Simulation summary

formula & space group & system & theory & remark & K (= Z*_w·ρ, j ∥ jump direction, negative along the electron flow) [micro-ohm cm] \\
\hline
cubic Ta & Im-3m & hop of a single Hf impurity into an adjacent Ta vacancy, 2.86 Å hop along (0.5, 0.5, 0.5) in fractional coordinates & PBEsol + a wind-force scattering model & the same calculation in r2SCAN missed its lab check; its sign is often wrong in transition metals & 74 \\
orthorhombic Ru2Si (ruthenium silicide) & Pnma & hop of a host Ru atom into an adjacent Ru vacancy, diffusion step of 2.76 Å between Ru sites, from 4c (closest atom Si, 2.45 Å away) to 4c (closest atom Si, 2.44 Å away), displacement -0.18, -0.5, -0.22 in lattice coordinates & PBEsol + a wind-force scattering model & the same calculation in r2SCAN missed its lab check; its sign is often wrong in transition metals & 40 \\
orthorhombic ZrSi (zirconium silicide) & Cmcm & hop of a host Zr atom into an adjacent Zr vacancy, 3.38 Å hop along (-0.5, -0.21, -0.5) in fractional coordinates & LAK + a wind-force scattering model & the same calculation in r2SCAN missed its lab check; its sign is often wrong in transition metals & 159 \\
orthorhombic Ni-Al compound Ni5Al3 & Cmmm & hop of a host Ni atom into an adjacent Ni vacancy, Ni(2a) → Ni(4h) jump, distance 2.6 Å, fractional displacement (0.28, 0, 0.5), cell with a < b & PBEsol + a wind-force scattering model & the same calculation in r2SCAN missed its lab check; its sign is often wrong in transition metals & -64 \\
cubic Cu & Fm-3m & hop of a single Ti impurity into an adjacent Cu vacancy, 2.53 Å hop along (0, 0.5, 0.5) in fractional coordinates & r²SCAN + a wind-force scattering model & this method missed its lab check & -320 \\
cubic Au & Fm-3m & hop of a single V impurity into an adjacent Au vacancy, 2.92 Å hop along (0, 0.5, 0.5) in fractional coordinates & RPBE + a wind-force scattering model & the same calculation in r2SCAN missed its lab check; the functionals differ widely; not relaxed in its magnetic state & -421 \\
hexagonal Ru & P6_3/mmc & hop of a single Ta impurity into an adjacent Ru vacancy, 2.7 Å hop along (1, 1, 0) in fractional coordinates & PBEsol + a wind-force scattering model & the same calculation in r2SCAN missed its lab check; its sign is often wrong in transition metals & 98 \\
tetragonal Cu-Al compound CuAl2 & I4/mcm & hop of a host Al atom into an adjacent Al vacancy, 3.19 Å hop along (0.18, -0.5, 0) in fractional coordinates & PBEsol + a wind-force scattering model & the same calculation in r2SCAN missed its lab check & -124 \\
cubic Nb-Al compound Nb3Al & Pm-3n & hop of a host Nb atom into an adjacent Nb vacancy, 3.18 Å hop along (-0.25, 0.5, -0.25) in fractional coordinates & RPBE + a wind-force scattering model & the same calculation in r2SCAN missed its lab check; the lattice has imaginary phonons in one or more functionals; its sign is often wrong in transition metals & -51 \\
cubic Ag & Fm-3m & hop of a single Ti impurity into an adjacent Ag vacancy, 2.9 Å hop along (0, 0.5, 0.5) in fractional coordinates & r²SCAN + a wind-force scattering model & this method missed its lab check; rough, as its electronic state may switch along the path; the functionals differ widely; not relaxed in its magnetic state & -441 \\
orthorhombic ZrSi2 (zirconium silicide) & Cmcm & hop of a host Si atom into an adjacent Si vacancy, 2.6 Å hop between symmetry-equivalent Si sites (Wyckoff 4c, shortest bond Si–Si 2.60 Å), jump vector (-0.5, 0, -0.5) in fractional coordinates & PBEsol + a wind-force scattering model & the same calculation in r2SCAN missed its lab check; the scattering model may not suit this case; its sign is often wrong in transition metals & -198 \\
cubic W & Im-3m & hop of a single Pt impurity into an adjacent W vacancy, 2.74 Å hop along (0.5, 0.5, 0.5) in fractional coordinates & LAK + a wind-force scattering model & the same calculation in r2SCAN missed its lab check; its sign is often wrong in transition metals & -479 \\